gaseous GeMeF (name: fluoro(methyl)germanium) was studied in binary-encounter-Bethe (BEB) theory on G0W0 levels//ωB97X-D3(BJ) (remark: not checked against measurements), where its Maxwellian-averaged ionization rate coefficient at an electron temperature of 2 eV equals 2.2e-16 m³/s, its Maxwellian-averaged ionization rate coefficient at an electron temperature of 3 eV equals 1.7e-15 m³/s, its Maxwellian-averaged ionization rate coefficient at an electron temperature of 5 eV equals 1e-14 m³/s and its Maxwellian-averaged ionization rate coefficient at an electron temperature of 10 eV equals 5.3e-14 m³/s.